compound, symmetry, theory, result
In2Pt8Mg, "Immm, #71", r2SCAN, bare intraband plasma frequency ħω_p 4.18 eV; smallest principal value of unscreened ħω_p 3.70 eV; quasi-static Q_LSPR (−ε1/ε2) at 633 nm 0.37; solar absorptance at zero transmittance 35 %; fraction of daylight transmitted by a 10-nm-thick film 22 %; width of the hyperbolic region 0.00 eV
YTe2, Immm, r2SCAN+rVV10, bare intraband plasma frequency ħω_p 3.85 eV; smallest principal value of unscreened ħω_p 0.83 eV; lowest plasmon frequency 2.31 eV; width Δ(ħω) of the transparency band above the plasmon 0.00 eV; solar absorptance at zero transmittance 59 %; fraction of daylight transmitted by a 10-nm-thick film 71 %
ScTiNi2Sn2, R3m, r2SCAN, bare intraband plasma frequency ħω_p 2.57 eV; smallest principal value of unscreened ħω_p 2.14 eV; lowest plasmon frequency 14.94 eV; solar absorptance at zero transmittance 53 %; fraction of daylight transmitted by a 10-nm-thick film 21 %; width of the hyperbolic region 0.00 eV
Zr3Ru2IrGa3, P-62m, r2SCAN, bare intraband plasma frequency ħω_p 3.39 eV; smallest principal value of unscreened ħω_p 2.90 eV; lowest plasmon frequency 17.41 eV; solar absorptance at zero transmittance 46 %; fraction of daylight transmitted by a 10-nm-thick film 20 %; width of the hyperbolic region 0.00 eV
Heusler MnRh2Ge, "Fm-3m, #225", r2SCAN, bare intraband plasma frequency ħω_p 4.72 eV; lowest plasmon frequency 19.29 eV; solar absorptance at zero transmittance 50 %; fraction of daylight transmitted by a 10-nm-thick film 28 %; mean interband ε″ (800–2500 nm) 18
hexagonal Laves phase Al2Zr, -, r2SCAN, bare intraband plasma frequency ħω_p 2.26 eV; smallest principal value of unscreened ħω_p 2.12 eV; lowest plasmon frequency 16.62 eV; solar absorptance at zero transmittance 43 %; fraction of daylight transmitted by a 10-nm-thick film 18 %; width of the hyperbolic region 0.00 eV
La3ZrSb5, P63/mcm, r2SCAN+rVV10, bare intraband plasma frequency ħω_p 3.14 eV; smallest principal value of unscreened ħω_p 1.92 eV; lowest plasmon frequency 14.52 eV; solar absorptance at zero transmittance 50 %; fraction of daylight transmitted by a 10-nm-thick film 25 %; width of the hyperbolic region 0.00 eV
Al3CuCo2Zr3, "P-62m, #189", r2SCAN, bare intraband plasma frequency ħω_p 2.33 eV; smallest principal value of unscreened ħω_p 1.11 eV; lowest plasmon frequency 16.53 eV; solar absorptance at zero transmittance 42 %; fraction of daylight transmitted by a 10-nm-thick film 16 %; width of the hyperbolic region 0.08 eV
Bi3Ag4Ba2Sb, "P-4m2, #115", r2SCAN+rVV10, bare intraband plasma frequency ħω_p 3.96 eV; smallest principal value of unscreened ħω_p 1.88 eV; lowest plasmon frequency 10.77 eV; solar absorptance at zero transmittance 50 %; fraction of daylight transmitted by a 10-nm-thick film 29 %; width of the hyperbolic region 0.36 eV
Ti4O, "Pmmm, #47", r2SCAN, bare intraband plasma frequency ħω_p 3.03 eV; smallest principal value of unscreened ħω_p 2.03 eV; lowest plasmon frequency 14.51 eV; solar absorptance at zero transmittance 42 %; fraction of daylight transmitted by a 10-nm-thick film 17 %; width of the hyperbolic region 0.00 eV
OsFeTlO6, "P312, #149", r2SCAN+U, bare intraband plasma frequency ħω_p 1.65 eV; smallest principal value of unscreened ħω_p 1.53 eV; lowest plasmon frequency 10.40 eV; solar absorptance at zero transmittance 70 %; fraction of daylight transmitted by a 10-nm-thick film 52 %; width of the hyperbolic region 0.00 eV
In2Ba4P, "I4/mmm, #139", r2SCAN, bare intraband plasma frequency ħω_p 3.00 eV; smallest principal value of unscreened ħω_p 1.59 eV; lowest plasmon frequency 8.95 eV; solar absorptance at zero transmittance 55 %; fraction of daylight transmitted by a 10-nm-thick film 44 %; width of the hyperbolic region 0.00 eV
AlMgLa, "P6_3mc, #186", r2SCAN, bare intraband plasma frequency ħω_p 1.55 eV; smallest principal value of unscreened ħω_p 1.02 eV; lowest plasmon frequency 11.42 eV; solar absorptance at zero transmittance 44 %; fraction of daylight transmitted by a 10-nm-thick film 20 %; width of the hyperbolic region 0.00 eV
La2IrGa10, I4/mmm, r2SCAN, bare intraband plasma frequency ħω_p 3.68 eV; smallest principal value of unscreened ħω_p 2.88 eV; lowest plasmon frequency 13.97 eV; quasi-static Q_LSPR (−ε1/ε2) at 633 nm 0.03; solar absorptance at zero transmittance 38 %; fraction of daylight transmitted by a 10-nm-thick film 16 %
InAuAg, "P4/nmm, #129", r2SCAN, bare intraband plasma frequency ħω_p 8.13 eV; smallest principal value of unscreened ħω_p 6.77 eV; lowest plasmon frequency 9.13 eV; quasi-static Q_LSPR (−ε1/ε2) at 633 nm 1.7; solar absorptance at zero transmittance 20 %; fraction of daylight transmitted by a 10-nm-thick film 31 %
Cu6ZrSc, "Pmm2, #25", r2SCAN, bare intraband plasma frequency ħω_p 4.06 eV; smallest principal value of unscreened ħω_p 3.56 eV; lowest plasmon frequency 13.73 eV; solar absorptance at zero transmittance 41 %; fraction of daylight transmitted by a 10-nm-thick film 31 %; width of the hyperbolic region 0.00 eV
CuHf4Ge4, "C2/m, #12", r2SCAN, bare intraband plasma frequency ħω_p 3.25 eV; smallest principal value of unscreened ħω_p 2.90 eV; lowest plasmon frequency 18.45 eV; solar absorptance at zero transmittance 48 %; fraction of daylight transmitted by a 10-nm-thick film 24 %; width of the hyperbolic region 0.00 eV
Ga3IrTa2, "P6_3/mmc, #194", r2SCAN, bare intraband plasma frequency ħω_p 3.24 eV; smallest principal value of unscreened ħω_p 2.96 eV; lowest plasmon frequency 20.04 eV; solar absorptance at zero transmittance 46 %; fraction of daylight transmitted by a 10-nm-thick film 26 %; width of the hyperbolic region 0.00 eV
Au6Mg5Ca, "P2/m, #10", r2SCAN, bare intraband plasma frequency ħω_p 7.23 eV; smallest principal value of unscreened ħω_p 7.14 eV; quasi-static Q_LSPR (−ε1/ε2) at 633 nm 2.2; solar absorptance at zero transmittance 15 %; fraction of daylight transmitted by a 10-nm-thick film 29 %; width of the hyperbolic region 0.00 eV
V6IrSi, Pm-3, r2SCAN, bare intraband plasma frequency ħω_p 3.12 eV; lowest plasmon frequency 17.65 eV; quasi-static Q_LSPR (−ε1/ε2) at 633 nm 0.26; solar absorptance at zero transmittance 34 %; fraction of daylight transmitted by a 10-nm-thick film 13 %; mean interband ε″ (800–2500 nm) 59
ZrHf2Sb, "Cmcm, #63", r2SCAN, bare intraband plasma frequency ħω_p 3.57 eV; smallest principal value of unscreened ħω_p 2.39 eV; lowest plasmon frequency 17.19 eV; quasi-static Q_LSPR (−ε1/ε2) at 633 nm 0.06; solar absorptance at zero transmittance 46 %; fraction of daylight transmitted by a 10-nm-thick film 31 %
PtIrLa4I2, "P2/m, #10", r2SCAN+rVV10, bare intraband plasma frequency ħω_p 2.49 eV; smallest principal value of unscreened ħω_p 1.20 eV; lowest plasmon frequency 9.87 eV; solar absorptance at zero transmittance 59 %; fraction of daylight transmitted by a 10-nm-thick film 55 %; width of the hyperbolic region 0.00 eV
DyPo, Fm-3m, r2SCAN+rVV10, bare intraband plasma frequency ħω_p 5.57 eV; lowest plasmon frequency 13.51 eV; quasi-static Q_LSPR (−ε1/ε2) at 633 nm 0.35; solar absorptance at zero transmittance 47 %; fraction of daylight transmitted by a 10-nm-thick film 72 %; mean interband ε″ (800–2500 nm) 5.2
CuPd4W, "Pmmm, #47", r2SCAN, bare intraband plasma frequency ħω_p 5.30 eV; smallest principal value of unscreened ħω_p 4.27 eV; lowest plasmon frequency 9.36 eV; quasi-static Q_LSPR (−ε1/ε2) at 633 nm 0.14; solar absorptance at zero transmittance 33 %; fraction of daylight transmitted by a 10-nm-thick film 14 %
In7Pt2Sr, "I4/mmm, #139", r2SCAN, bare intraband plasma frequency ħω_p 5.66 eV; smallest principal value of unscreened ħω_p 4.74 eV; lowest plasmon frequency 12.11 eV; quasi-static Q_LSPR (−ε1/ε2) at 633 nm 0.46; solar absorptance at zero transmittance 27 %; fraction of daylight transmitted by a 10-nm-thick film 22 %
AgPdSr, "Cmcm, #63", r2SCAN, bare intraband plasma frequency ħω_p 4.94 eV; smallest principal value of unscreened ħω_p 3.94 eV; lowest plasmon frequency 6.54 eV; quasi-static Q_LSPR (−ε1/ε2) at 633 nm 0.56; solar absorptance at zero transmittance 40 %; fraction of daylight transmitted by a 10-nm-thick film 49 %
InAg8Cu2, "C2/m, #12", r2SCAN, bare intraband plasma frequency ħω_p 7.76 eV; smallest principal value of unscreened ħω_p 7.51 eV; quasi-static Q_LSPR (−ε1/ε2) at 633 nm 6.0; solar absorptance at zero transmittance 14 %; fraction of daylight transmitted by a 10-nm-thick film 54 %; width of the hyperbolic region 0.00 eV
SnRh2Ca2, "Immm, #71", r2SCAN, bare intraband plasma frequency ħω_p 4.60 eV; smallest principal value of unscreened ħω_p 3.27 eV; lowest plasmon frequency 11.16 eV; solar absorptance at zero transmittance 45 %; fraction of daylight transmitted by a 10-nm-thick film 34 %; width of the hyperbolic region 0.00 eV
AuNa3Ge4, "Pmmn, #59", r2SCAN, bare intraband plasma frequency ħω_p 1.81 eV; smallest principal value of unscreened ħω_p 0.55 eV; lowest plasmon frequency 12.25 eV; solar absorptance at zero transmittance 53 %; fraction of daylight transmitted by a 10-nm-thick film 38 %; width of the hyperbolic region 0.00 eV
Mn2NbHf, "I4/mmm, #139", r2SCAN, bare intraband plasma frequency ħω_p 3.29 eV; smallest principal value of unscreened ħω_p 2.27 eV; lowest plasmon frequency 18.28 eV; solar absorptance at zero transmittance 40 %; fraction of daylight transmitted by a 10-nm-thick film 11 %; width of the hyperbolic region 0.00 eV
ScMn3B2, P6/mmm, r2SCAN, bare intraband plasma frequency ħω_p 3.77 eV; smallest principal value of unscreened ħω_p 2.78 eV; lowest plasmon frequency 19.37 eV; solar absorptance at zero transmittance 48 %; fraction of daylight transmitted by a 10-nm-thick film 25 %; width of the hyperbolic region 0.00 eV
AlPt6Nb, "P4/mmm, #123", r2SCAN, bare intraband plasma frequency ħω_p 2.09 eV; solar absorptance at zero transmittance 41 %; fraction of daylight transmitted by a 10-nm-thick film 11 %; width of the hyperbolic region 0.00 eV; mean interband ε″ (800–2500 nm) 36